the reaction Al(CH3CH(CH2)CH3)(acac)* → Al(CH3CH(CH2)CH3)* + acac* on Al/Cu-terminated θ-CuAl2(101), acac: acetylacetonate | r²SCAN+rVV10//rev-vdW-DF2 (remark: this method puts whole depositions too far uphill) | reaction energy (each species adsorbed separately): 0.69 eV
amorphous Zr2Al2O7 network, reaction Zr-O + NH3 → Zr-NH2 + H-O of one molecule with one Zr-O bond, lowest found in a search over such bonds | r²SCAN+rVV10 (remark: this method missed its lab check on reaction energies; a learned potential made the glass; the search is unsure in glasses with a metal; the attacked bond doesn't fully break) | reaction energy (from the free gas and the empty glass, negative if favourable): 0.57 eV
reaction SiH4* → SiH3* + H* on Si-terminated Mo3Si(110) precovered with 3.7 N(CH3)2 per nm², 1.35 nm² cell | RPBE//rev-vdW-DF2 (remark: not checked against measurements; the layer rearranges into a higher form than its reference, and a lower one may exist; the search may have missed a lower arrangement of the layer) | reaction energy (each species adsorbed separately): 0.63 eV
the reaction CH3OH* → CH2OH* + H* on Ru(10-15) precovered with 1.8 (EtCp) per nm², 1.69 nm² cell | r²SCAN+rVV10//rev-vdW-DF2 (remark: not checked against measurements) | reaction energy (each species adsorbed separately): -0.53 eV
CH3NH2(ads) → CH3(ads) + NH2(ads) on Pt(111) | r²SCAN+rVV10//rev-vdW-DF2 (remark: not checked against measurements) | reaction energy (each species adsorbed separately): 0.28 eV
the reaction AlH(CH3)2* → Al(CH3)2* + H* on Al-terminated γ-TiAl(110) precovered with 7.3 I per nm², 1.37 nm² cell | rev-vdW-DF2 (remark: this method puts whole depositions too far uphill; the surface itself rearranges; the layer rearranges into a lower form than its reference; an adsorbed state may be short-lived; the layer has a lower arrangement that the search missed; the search may have missed a lower arrangement of the layer; may include a further rebuilding of the surface) | reaction energy (each species adsorbed separately): -0.91 eV
the reaction Ti(CH3)2(NH3)Cp2* → Ti(CH3)2Cp2* + NH3* on N/Ti-terminated TiN(100) | rev-vdW-DF2 (remark: this method puts whole depositions too far uphill) | reaction energy (each species adsorbed separately): -0.83 eV
amorphous Y2Si2O7 network, reaction Si-O + NH3 → Si-NH2 + H-O of one molecule with one Si-O bond, mean over 3 typical bonds | PBE0-D3(BJ) on r²SCAN+rVV10 geometries (remark: the same calculation in r2SCAN+rVV10 missed its lab check on reaction energies; a learned potential made the glass; the search is unsure in glasses with a metal; at some sites it includes a lasting rearrangement of the glass) | reaction energy (from the free gas and the empty glass, negative if favourable): 1.13 eV
O2* dissociation to 2 O* on Cp/Ir(111) at 1.9 Cp/nm², 1.61 nm² cell | rev-vdW-DF2 (remark: not checked against measurements; an adsorbed state may be short-lived; the layer has a lower arrangement that the search missed) | reaction energy (each species adsorbed separately): -2.28 eV
the reaction SiH2I2* → SiHI2* + H* on Co/Si-terminated CoSi(100) precovered with 13.7 Si per nm², 1.17 nm² cell | rev-vdW-DF2 (remark: not checked against measurements) | reaction energy (each species adsorbed separately): -1.03 eV
CHNH2(ads) → CNH2(ads) + H(ads) on RuAl(110) with mixed Al/Ru termination | r²SCAN+rVV10//rev-vdW-DF2 (remark: not checked against measurements; the slab's lower magnetic state isn't used) | reaction energy (each species adsorbed separately): -0.85 eV
the reaction CN* → C* + N* on Ru/Si-terminated CsCl-type RuSi(110) precovered with 14.4 Si per nm², 0.97 nm² cell | rev-vdW-DF2 (remark: not checked against measurements; the surface itself rearranges; an adsorbed state may be short-lived) | reaction energy (each species adsorbed separately): -1.33 eV
reaction cyclo[C(CH3)(NCH3)N(CH3)SiH2]* → SiH2N(C(CH3)(NCH3))(CH3)* on Ni/Si-terminated NiSi(010) (axes b < a < c) | RPBE//rev-vdW-DF2 (remark: not checked against measurements; a bond is so stretched that an adsorbate may be little more than its pieces) | reaction energy (each species adsorbed separately): -0.82 eV
amorphous SiO2 with one OH group per six Si atoms (Si36O75H6 model), reaction Si-OH + HBr → Si-Br + H2O of one molecule with one Si-OH bond, at one 1.62 Å bond picked for a low product, with the attacked Si bonded to 4 O, and the leaving O to 1 H and 1 Si at an angle of 118° to the bond | rev-vdW-DF2 on r²SCAN+rVV10 geometries (remark: the same calculation in r2SCAN+rVV10 missed its lab check on reaction energies; the glass is a bond-switching model) | reaction energy (from the free gas and the empty glass, with the by-product removed to the gas, negative if favourable): 0.12 eV
amorphous CaMgSi2O6 network, reaction Mg-O + HF → Mg-F + H-O of one molecule with one Mg-O bond, mean over 3 typical bonds | r²SCAN+rVV10 (remark: this method missed its lab check on reaction energies; a learned potential made the glass; the search is unsure in glasses with a metal; many such bonds gave no path; at some sites the attacked bond doesn't fully break) | reaction energy (from the free gas and the empty glass, negative if favourable): -0.59 eV
the reaction SiH2F2* → SiHF2* + H* on Si/Ti-terminated Ti5Si3(0001) | r²SCAN+rVV10//rev-vdW-DF2 (remark: not checked against measurements; run without spin, with rev-vdW-DF2's change with spin added; the program warned about an electronic state) | reaction energy (each species adsorbed separately): -0.87 eV
dissociation step Mo(NH2)(PF3)4(ad) → Mo(PF3)4(ad) + NH2(ad) on β-Mo2N(001) with mixed Mo/N termination | r²SCAN+rVV10//rev-vdW-DF2 (remark: this method puts whole depositions too far uphill) | reaction energy (each species adsorbed separately): -0.02 eV
otherwise clean (110) surface of GaAs subjected to +3.0% strain in the surface plane, reaction H* + H* → H2(g) (recombinative desorption) at two bonded surface atoms (Ga-H and As-H), 1.44 nm² cell | ωB97M-V//r²SCAN+rVV10 (remark: not checked against measurements) | reaction energy (to the separated products): 0.28 eV | reaction energy (to the adsorbed products, before desorption): 0.17 eV | desorption energy of the gaseous product: 0.11 eV
clean Ge(001)-(2×1) apart from the reaction site, reaction SiH2Cl* → SiH2* + Cl* (decomposition of an adsorbed fragment; the group's Cl moves to a surface Ge atom that is bonded to its site, and its Si atom bonds to a surface Ge atom that is bonded to its site) at neighbouring atoms of two dimers in one row (Ge-SiH2Cl and Ge-Cl), 2.56 nm² cell | rev-vdW-DF2//r²SCAN+rVV10 (remark: not checked against measurements; the reference surface relaxed to a lower form) | reaction energy: 0.27 eV | reaction energy (to the product, at the best site found): 0.18 eV
breakdown of CHCHCCHC already adsorbed on rhodium (100) into CHCHCCH* and adsorbed C | RPBE//rev-vdW-DF2 (remark: not checked against measurements) | reaction energy (each species adsorbed separately): -0.82 eV
amorphous Si3N4 with 4.3 F and 4.3 NH per nm², etch step (*N)2(*NH)SiF + H2O(g) → (*N)(*NH)SiF(OH) + *NH (H2O breaking the Si-N back bond (to *N)), at the Si that starts bonded to F at 1.59, N at 1.69, N at 1.80 and N at 1.84 Å, whose 1.84 Å bond breaks, 1.16 nm² cell | r²SCAN+rVV10 (remark: not checked against measurements; its edge-sharing tetrahedra may be unusually reactive; one patch of a glass that a learned potential made; one site of one small amorphous model; the surface is metastable, as it has a lower form) | reaction energy (from the separated reactants to the product): -2.05 eV
CHNH2* → CHNH* + H* step on a η2-CuAl(001) slab with Al/Cu termination, Miller indices referred to axes b < c < a | optB88-vdW//rev-vdW-DF2 (remark: not checked against measurements) | reaction energy (each species adsorbed separately): -0.24 eV
(111) surface of silicon with one Cl atop every top-layer Si atom, etch step (*Si)3SiCl + Br2(g) → (*Si)2SiBrCl + *SiBr (Br2 breaking the Si-Si back bond), 1.15 nm² cell | rev-vdW-DF2//r²SCAN+rVV10 (remark: not checked against measurements; a ligand bridges two atoms, which the equation doesn't show; other bonds change too) | reaction energy (from the separated reactants to the product): 2.68 eV
the reaction Hf(N(CH3)2)2(Cp)* → Hf(N(CH3)2)(Cp)* + N(CH3)2* on Si-terminated HfSi(210) (axes b < c < a) | r²SCAN+rVV10//rev-vdW-DF2 (remark: this method puts whole depositions too far uphill) | reaction energy (each species adsorbed separately): 0.54 eV
2×1-reconstructed Si(001) with all other surface sites terminated by Cl, reaction F* + H* → HF(g) (recombinative desorption) at the two atoms of one dimer (Si-F and Ge-H), 2.36 nm² cell | r²SCAN+rVV10 (remark: not checked against measurements) | reaction energy (to the separated products): 2.84 eV | reaction energy (to the adsorbed products, before desorption): 2.42 eV | desorption energy of the gaseous product: 0.41 eV
bond cleavage in adsorbed MoF6 yielding MoF5* + F* on the Mo/Si termination of tetragonal MoSi2(110) | RPBE//rev-vdW-DF2 (remark: this method puts whole depositions too far uphill) | reaction energy (each species adsorbed separately): -1.33 eV
the reaction CH2CH* → CH2* + CH* on Al-terminated D023-ZrAl3(110) | rev-vdW-DF2 (remark: not checked against measurements) | reaction energy (each species adsorbed separately): -0.46 eV
amorphous Ta2O5 with an areal OH density of 4.7 groups/nm², reaction O-H* + O-AlMe2* → (O)2AlMe* + CH4 (later ligand exchange; following O-H* + AlMe3 → O-AlMe2* + CH4; the grafted Al is bonded to one O and one OH of the surface), 1.27 nm² cell | HSE06-D3(BJ)//r²SCAN+rVV10 (remark: not checked against measurements; one patch of a glass that a learned potential made) | reaction energy (to the separated products): 0.04 eV | reaction energy (to the separated products, at the best site found): -0.75 eV | reaction energy (to the adsorbed products, before desorption): -0.22 eV | desorption energy of the gaseous product: 0.27 eV
H-covered 3C-SiC(001) 2×1 surface, reaction H(g) + H* → H2(g) (abstraction by a radical) at a surface Si atom, 1.52 nm² cell | RPBE//r²SCAN+rVV10 (remark: not checked against measurements) | reaction energy (from the separated reactants to the separated products): -1.04 eV | reaction energy (from the separated reactants to the adsorbed products, before desorption): -1.04 eV | desorption energy of the gaseous product: 0.00 eV
amorphous GeS2 network, reaction S-S + CH3OH → S-OCH3 + H-S of one molecule with one S-S bond, at one 2.05 Å bond picked as typical, with the attacked S bonded to 1 S and 1 Ge, and the leaving S to 1 S and 1 Ge at an angle of 101° to the bond | r²SCAN on r²SCAN+rVV10 geometries (remark: the same calculation in r2SCAN+rVV10 missed its lab check on reaction energies; a learned potential made the glass) | reaction energy (from the free gas and the empty glass, negative if favourable): 1.07 eV
reaction TiF4* + SiI3* → TiF3* + SiFI3* on Si/Ti-terminated C54-TiSi2(131) (axes a < b < c) | RPBE//rev-vdW-DF2 (remark: this method puts whole depositions too far uphill; an adsorbate has partly split; close to its periodic image, so may depend on the cell's size) | reaction energy (each species adsorbed separately): 0.24 eV
amorphous InGaZnO4 network, reaction In-O + HCl → In-Cl + H-O of one molecule with one In-O bond, at one 2.09 Å bond picked for a low transition state and for a low product, with the attacked In bonded to 5 O, and the leaving O to 1 Zn and 2 In at angles of 93° and 132° to the bond | r²SCAN+rVV10 (remark: this method missed its lab check on reaction energies; a learned potential made the glass; other bonds change too; the search is unsure in glasses with a metal; the molecule falls apart with no barrier; includes a lasting rearrangement of the glass) | reaction energy (from the free gas and the empty glass, negative if favourable): -0.63 eV